First-principles data

Calculations on NbRuWTe$_{6}$ (Pmn2$_{1}$, no. 31) with PET-MAD, harmonic, on a structure that the potential relaxed and DFT didn't yield a lowest Γ-point optical phonon frequency from a machine-learned potential (negative if imaginary) of 9 1/cm, a highest Γ-point phonon frequency without LO-TO splitting (machine-learning potential) of 245 1/cm, a lowest phonon frequency at cell-doubling wavevectors from a machine-learning potential (negative if imaginary) of -60 1/cm, an imaginary soft-mode frequency from an ML potential (most negative value, 0 if none) of -60 1/cm and a highest phonon wavenumber calculated with a machine-learning force field of 245 1/cm.

Calculations on In$_{3}$Ge$_{2}$ (Pm-3m, no. 221) with r2SCAN meta-GGA yield a volume per atom of 23.8 Å³ per atom.

Calculations on a (301) slab of TaNb$_{4}$Fe$_{4}$Ge$_{4}$ (I4/m, no. 87) with r2SCAN meta-GGA yield a surface energy per unit area of 2.06 J m-2.

Calculations on BaMn$_{3}$S$_{4}$ (Cmc2$_{1}$, no. 36) with r2SCAN meta-GGA yield a ρ of 3.82 g/cm^3, a ΔE vs. competing phases of 43 meV atom⁻¹ and an E$_{coh}$ of 4.37 eV/atom.

With r2SCAN+rVV10, we obtain for Sb4Te3 (R-3m) a formation enthalpy of -0.08 eV/atom.

With r2SCAN+U, we obtain for MnVSiO$_{4}$ (Pnma, no. 62) a ρ of 4.15 g/cm^3 and a ΔE vs. competing phases of 30 meV atom⁻¹.

Calculations on GeV$_{2}$S$_{5}$ (P-4m2, no. 115) with r2SCAN+rVV10 yield a net spin moment of 0.00 μB per atom.

With r2SCAN+rVV10, we obtain for SrBC2 (C2/m, monoclinic) a net spin moment of 0.00 μB per atom.

With r2SCAN meta-GGA, we obtain for Sr$_{2}$MgIn$_{2}$N$_{4}$ (C2/m, no. 12) a volume per atom of 16.3 Å³ per atom.

Calculations on La$_{3}$GaP$_{4}$ (P3m1, no. 156) with r2SCAN+rVV10 yield a formation enthalpy of -1.42 eV/atom.

With r2SCAN+rVV10, we obtain for a (10-14) slab of In$_{2}$SnSe (R3m, no. 160) a surface energy per unit area of 0.36 J m-2.

With r2SCAN meta-GGA, we obtain for a (102) slab of YThCrCoSi$_{4}$ (Pmmn, no. 59) a surface energy per unit area of 1.69 J m-2.

Calculations on WBeB (I41md) with r2SCAN meta-GGA yield a volume per atom of 9.2 Å³ per atom.

With r2SCAN meta-GGA, we obtain for a (110) slab of Mn$_{2}$PtO$_{6}$ (P4$_{2}$/mnm, no. 136) a surface energy per unit area of 1.32 J m-2.

With r2SCAN meta-GGA, we obtain for Mn$_{3}$Sn (Pm-3m, no. 221) a ρ of 6.94 g/cm^3, a ΔE vs. competing phases of -18 meV atom⁻¹, an E$_{coh}$ of 3.29 eV/atom and a total DOS at the Fermi energy of 0.51 per eV per atom.

With r2SCAN meta-GGA, we obtain for Mn$_{5}$Ga$_{3}$Ge$_{2}$ (Cmcm, no. 63) a bulk elastic modulus of 64 GPa.

Calculations on BaNi$_{2}$SiO$_{6}$ (C2/m, no. 12) with r2SCAN+U (remark: the magnetic order is undecided) yield a net spin moment of 0.11 μB per atom.

With r2SCAN meta-GGA, we obtain for Ba$_{3}$Os$_{5}$O$_{15}$ (P4/mbm, no. 127) a net spin moment of 0.00 μB per atom.

Calculations on HgZn$_{2}$In$_{4}$Se$_{9}$ (P3m1, no. 156) with HSE06 hybrid DFT (remark: without spin-orbit coupling) yield a theoretical E$_{gap}$ of 0.00 eV.

With r2SCAN+rVV10, we obtain for Ta$_{2}$O$_{4}$Se (I4$_{1}$/amd, no. 141) (no spin) a formation enthalpy of -2.68 eV/atom.

Measurements on GeS2 (phase not stated) find a cohesive energy of 3.63 eV per atom (heats of formation). Calculations on GeS2 (Cc) with diffusion Monte Carlo on cohesion (with LDA's fixed nodes) yield a DMC atomization energy per atom of 3.45 eV/atom.

With r2SCAN meta-GGA, we obtain for Ca4ScV3O12 (Ia-3) a highest magnetic moment on any atom of 0.48 μB, a J$_{s}$ of 0.09 T, a Fermi-level spin polarization magnitude of 100 % and an energy change from FM to the most stable non-FM ordering of 8 meV per magnetic atom.

Calculations on Mn2AuGa (I4/mmm) with r2SCAN meta-GGA yield a modulus of elasticity in shear of 40 GPa and a Young's modulus of 106 GPa.

With r2SCAN meta-GGA, we obtain for AlF (P-3, no. 147) a net spin moment of 0.00 μB per atom.

In the lab, TiO2 (anatase, I41/amd) shows a band gap of 3.2 eV (bulk). Calculations on TiO2 (C2/c) with HSE06 hybrid DFT yield a theoretical E$_{gap}$ of 5.20 eV.

With r2SCAN+rVV10, we obtain for Y$_{2}$SnSe$_{4}$ (C2/m, no. 12) a net spin moment of 0.00 μB per atom.

With r2SCAN meta-GGA, we obtain for Ca$_{3}$GeS$_{5}$ (Pnma, no. 62) a formation enthalpy of -1.68 eV/atom.

With r2SCAN meta-GGA, we obtain for Co$_{4}$Sn (I4/m, no. 87) a net spin moment of 1.34 μB per atom.

With r2SCAN meta-GGA, we obtain for HfMo$_{3}$O$_{6}$ (P2$_{1}$/c, no. 14) a highest magnetic moment on any atom of 0.21 μB, a J$_{s}$ of 0.00 T and a Fermi-level spin polarization magnitude of 6 %.

With r2SCAN meta-GGA, we obtain for Y2Si (P4/nmm) a formation enthalpy of -0.60 eV/atom.

With r2SCAN meta-GGA, we obtain for NaReSiO6 (P312) a formation enthalpy of -2.09 eV/atom.

Calculations on LiO$_{2}$ (R-3m, no. 166) with r2SCAN+rVV10 yield a theoretical E$_{gap}$ of 0.00 eV.